amorphous Ga2O3, O atom (bonded to 3 Ga at 1.84 to 1.92 Å) (the 3rd highest in coupling of 3 such), defect-free, quenched sample 4 | r²SCAN with semicore states (remark: such values missed their lab check; a learned potential made the glass) | ¹⁷O quadrupole coupling constant (C_Q): 3.78 MHz
an isolated pair of neutral Zn and In atoms, lowest electronic state found, head-on collision, by centre-of-mass energy | scalar-relativistic LDA (remark: not checked against measurements) | classical turning point at 1000 eV: 0.626 Å | classical turning point at 3000 eV: 0.4529 Å
amorphous Ga-Zn mixed oxide with a molar Ga-to-Zn ratio of 1:1, Ga atom (neighbours O at 1.84, 1.85, 1.87 and 1.89 Å; nearest metal Ga at 3.02 Å; 4.6 Å from the defect) at an O vacancy (charge +1; the missing O was bonded to 1 Ga and 2 Zn; nearest metals Ga at 1.6 Å, Zn at 1.9 Å, Zn at 1.9 Å, Zn at 3.4 Å and Zn at 3.5 Å) | HSE06 on r²SCAN geometries (remark: a learned potential made the glass; this form is never the stable one in HSE06) | l = 0 component of the spin population in the atom's PAW augmentation sphere: 0.004 electrons | l = 1 projected spin population in the atom's PAW augmentation sphere: 0.003 electrons | n_d↑ − n_d↓ in the atom's PAW sphere: 0.001 electrons
dried amorphous SiO2, with strained, exposed Si and 1.4 free OH per nm², O atom (bonded to P, and to Si of the surface) of intact adsorbed BuPO3H2, coverage 0.69 per nm² | PBEsol ΔSCF on r²SCAN+rVV10 geometries (remark: its lab check passed, but had no case like this; one small patch, and a learned potential made the glass; the surface is metastable, as it has a lower form; at best metastable, as a reacted form is lower) | O 1s XPS binding energy referred to the vacuum level of the surface before adsorption and calibrated to a single measured peak: 539.05 eV | binding energy offset of the oxygen 1s photoemission peak from the substrate's own peak: 0.87 eV
alpha-gallium mononitride, Sr_Ga center, spin-polarized, total moment 2 μB at charge state +1 and 1 μB at charge state 0 | HSE06 (remark: such energies were too low in their lab check) | vertical emission energy for radiative electron capture at charge state +1: 2.37 eV | vertical valence-band-to-defect transition energy, initial charge +1: 0.84 eV
bare monoclinic ZrO2(-111), ordered monolayer of the thiol C18H38S (R-SH → RS* + H*, R = octadecyl, H* on a surface anion), 4.51 molecules per nm², 2 per cell | rev-vdW-DF2 (remark: protons moved, so the layer isn't quite the equation's product) | n(gauche) for the tail bonds: 0 per cell | average number of bonds anchoring the adsorbate to the surface: 1 per molecule | mean molecule–substrate sulfur–zirconium bond distance: 2.78 Å
gas-phase ligand exchange Pt(acac)2 + BH3 → PtH(acac) + BH2OC(CH3)(CHC(CH3)(O)), acac: acetylacetonate | transition-state theory with Eckart tunneling on PBE0-D3(BJ)//ωB97X-D3(BJ) (remark: not checked against measurements; the pair may be trapped as a complex) | log10 k_HPL at 100 °C (k in cm³/molecule/s): -17.1 | log10 k_HPL at 200 °C (k in cm³/molecule/s): -16.3 | log10 k_HPL at 300 °C (k in cm³/molecule/s): -15.7 | log10 k_HPL at 400 °C (k in cm³/molecule/s): -15.3
InGaZnO4 in the amorphous state, Zn atom (bonded to 4 O; 3.82 Å from the defect) at an O vacancy (charge 0; the missing O was bonded to 1 In and 2 Zn; nearest metals Zn at 1.9 Å, In at 1.9 Å, Zn at 2.3 Å, Ga at 2.8 Å and Ga at 3.0 Å) | r2SCAN (remark: such values missed their lab check; a learned potential made the glass) | C_Q (e²qQ/h) of ⁶⁷Zn: 21.6 MHz | η_Q: 0.83
an antiparallel bilayer of ZrSe2 midway between AbC AcB and AbC BaC stacking, at -2% biaxial strain, sites lettered from the bottom, anions in capitals | HSE06-D3(BJ) on r²SCAN+rVV10 geometries (remark: not checked against measurements; sensitive to the layer spacing, which this method didn't relax) | relative stacking energy (AbC AcB set to zero): 20.32 meV per unit cell
hafnium(IV) silicate (I4_1/amd), N_O center, q = +2, S = 1/2, approximately C1 symmetry | PBEsol on HSE06 geometries (remark: a lower, rearranged state exists) | integrated spin density summed over all Hf sites: 0.00 electrons | integrated spin density summed over all N sites: 0.69 electrons | integrated spin density summed over all O sites: 0.29 electrons | integrated spin density summed over all Si sites: 0.01 electrons
molybdenum (Im-3m), free-standing [100] NW (diameter 1.01 nm), 16 atoms/cell | PBEsol on rescaled r²SCAN geometries (remark: this method missed its lab check on elements' work functions) | work function Φ: 4.12 eV
gaseous c-C4F8, name: octafluorocyclobutane | ωB97X-D3(BJ) | zero-point vibrational energy: 1.313 eV
amorphous In-Ga-Zn oxide (In:Ga:Zn = 2:3:1), In atom (bonded to 5 O and 1 H; to 6 O without the defect; 2.08 Å from the defect) at an O vacancy holding one H (charge -1; as H on metal; the missing O was bonded to 2 In, 1 Ga and 1 Zn; nearest metals In at 1.5 Å, In at 1.8 Å, In at 2.6 Å, In at 2.8 Å and Ga at 3.4 Å) | r2SCAN (remark: such values missed their lab check, which had only other elements; a learned potential made the glass; metals trap two of the electrons, and in HSE06 such forms are almost never as stable as charge +1) | quadrupole coupling constant C_Q of ¹¹⁵In: 211 MHz | η_Q: 0.89
the reaction cyclo[C(C(C)(CH2))CCHC(CH3)(O)CHCH]* + O* → cyclo[C(C(C)(CH2))CCC(CH3)(O)CHCH]* + OH* on Ru(10-11) | r²SCAN+rVV10//rev-vdW-DF2 (remark: not checked against measurements) | reaction energy with each species adsorbed separately: 0.45 eV
AuTe2Cl (Cmcm), at the r2SCAN equilibrium geometry, lattice constants ordered a < c < b | r2SCAN (remark: without dispersion, so weakly bound layers or chains may lie too far apart; its Fermi surface is small, so slight doping could change this greatly) | specific Sharvin conductance, (001) plane: 0.0367 ×10¹⁵ S/m² | specific Sharvin conductance, (100) plane: 0.0467 ×10¹⁵ S/m² | specific Sharvin conductance, (010) plane: 0.00532 ×10¹⁵ S/m² | specific Sharvin conductance, (110) plane: 0.0444 ×10¹⁵ S/m² | specific Sharvin conductance, (101) plane: 0.0474 ×10¹⁵ S/m² | specific Sharvin conductance, (011) plane: 0.0299 ×10¹⁵ S/m²
the gas-phase oxidative addition CuCp + NH3 → CuH(NH2)Cp | transition-state theory with Eckart tunneling on PBE0-D3(BJ)//ωB97X-D3(BJ) (remark: the same calculation in ωB97M-V missed its lab check on rates; needs a change of spin, so may be far slower; may be far slower at low pressure; the pair may be trapped as a complex; a path in another spin may be far faster) | log10 k (k in cm³ molecule⁻¹ s⁻¹, 100 °C, triplet path, high-pressure limit): -39.8 | log10 k (k in cm³ molecule⁻¹ s⁻¹, 200 °C, triplet path, high-pressure limit): -33.9 | log10 k (k in cm³ molecule⁻¹ s⁻¹, 300 °C, triplet path, high-pressure limit): -30.0 | log10 k (k in cm³ molecule⁻¹ s⁻¹, 400 °C, triplet path, high-pressure limit): -27.1
RhAl (Pm-3m), Rh vacancy | RPBE + dilute-defect thermodynamics (remark: the same calculation in r2SCAN missed its lab check on diffusion in compounds) | apparent activation energy of defect formation at 300 °C in the perfectly stoichiometric compound: 0.76 eV | effective formation energy at 300 °C with 0.2 at.% excess Al: 0.00 eV | effective formation energy at 300 °C with 0.2 at.% excess Rh: 1.52 eV
gaseous LaCl3(PH3), name: trichloro(phosphine)lanthanum | r²SCAN-D4//ωB97X-D3(BJ) (remark: not checked against measurements) | vertical ionisation energy (VIE): 9.90 eV | AIE: 8.95 eV | vertical electron affinity: 0.56 eV | adiabatic electron affinity: 1.11 eV | anion VDE: 1.43 eV
surface reaction Ni(CH3N(CH3)CH2C(CH3)O)_ads → Ni_ads + CH3N(CH3)CH2C(CH3)O_ads on Ni(111) | rev-vdW-DF2 (remark: this method missed its lab check; close to its periodic image, so may depend on the cell's size) | energy barrier for the surface reaction from the adsorbed initial state: 0.68 eV
pristine RuO2(110), reaction H2 → H* + H*, 1.18 nm² surface unit cell | rev-vdW-DF2//r²SCAN+rVV10 (remark: r2SCAN+rVV10 missed its lab check on barriers; its electronic state is in doubt; r2SCAN+rVV10's magnetism here may be an artefact) | activation energy from the adsorbed state: 0.34 eV | apparent barrier (transition state vs. separated reactants): -0.16 eV
aqueous [Ni(C5H10NO2S)(H2O)3]⁺, octahedral, triplet, ligand bound by 1 amine N, 1 carboxyl O and 1 thioether S; ligand, in any protonation state: L-methioninate | ωB97M-V/SMD//B3LYP-D4 with no outer waters | highest occupied orbital eigenvalue ε_H: -8.964 eV | ε_LUMO (orbital may be diffuse): 0.560 eV | implicit-solvent free energy of solvation: -373.8 kJ mol⁻¹ | dipole moment about the center of mass: 16.49 D
the gas-phase dissociative ionization e⁻ + RuF(NH2) → RuF⁺ + NH2 + 2 e⁻ | r²SCAN-D4//ωB97X-D3(BJ) (remark: not checked against measurements) | 0 K thermochemical limit for the reaction: 11.63 eV
gas-phase reaction In(OiPr)3 + H2O → In(OH)(OiPr)2 + iPrOH | transition-state theory on ωB97M(2)//PBE0-D3(BJ) (remark: not checked against measurements; the saddle lies below the separated products; the reactants first form a complex; the barrier from the reactants' complex may be much higher) | log10(k′/s⁻¹), with k′ the pseudo-first-order rate constant at 100 Pa co-reactant and 300 °C: 6.7 | log10(k′/s⁻¹), with k′ the pseudo-first-order rate constant at 100 Pa co-reactant and 400 °C: 6.1
germanium (Fd-3m), substitutional Te solute on the Ge site at a coherent (111) twin boundary, charge state 0 | HSE06 on r²SCAN geometries (VASP) (remark: not checked against measurements; the reference site may not be converged; the charge may not stay on the guest; a lower structure may be missing) | ΔE_seg (site adjacent to the fault plane, nearest position, negative = segregation favored): -0.114 eV | minimum segregation energy among sites near the fault, negative if attractive: -0.402 eV